Simulation summary

formula; symmetry; system; theory; MLIP-BTE fraction of phonon thermal conductivity arising from intermode tunneling at 300 K [%]; fractional four-phonon scattering rate Γ4/Γ_tot of heat-carrying phonons at 300 K from the Boltzmann transport equation (BTE) using an ML interatomic potential [%]; phonon mean free path at which the normalized cumulative κL reaches 0.5 (BTE with an MLFF, T = 300 K) [nm]; κL along a at 300 K (MLIP, BTE) [W/(m·K)]; MLIP-BTE κl ∥ b at 300 K [W/(m·K)]; c-axis lattice thermal conductivity at 300 K from the Boltzmann transport equation with a machine-learned potential [W/(m·K)]
La3ScO6; Ia-3; temperature: 300; Boltzmann equation in PET-MAD, on a structure that the potential relaxed and DFT didn't; 17.72; 3.1; 40.4; 3.12; 3.12; 3.12
CdFe₂O₄ (cadmium iron oxide); Fd-3m; temperature: 300; Boltzmann equation in PET-OMat, on a structure that the potential relaxed and DFT didn't; 6.29; 4.3; 60.3; 9.48; 9.48; 9.48